First-principles data

amorphous InGaZnO<sub>4</sub> (a-InGaZnO<sub>4</sub>), O atom (neighbours Ga at 1.81 Å (which has 4 O), Ga at 1.86 Å (4 O), In at 2.23 Å (6 O); 2.62 Å from the defect) at an O vacancy (charge +2; the missing O was bonded to 1 In, 1 Ga and 2 Zn; nearest metals Zn at 1.9 Å, Ga at 2.1 Å, Zn at 2.5 Å, In at 3.0 Å and Ga at 3.1 Å), 1 eV smearing, energy calibration from the experimental ZnO peak position by r²SCAN with a full core hole (remark: not checked against measurements; a learned potential made the glass) => peak cross-section of the O K-edge absorption (1st of 3 peaks) 1.16 Mb, peak cross-section of the O K-edge absorption (2nd of 3 peaks) 0.73 Mb, peak cross-section of the O K-edge absorption (3rd of 3 peaks) 0.54 Mb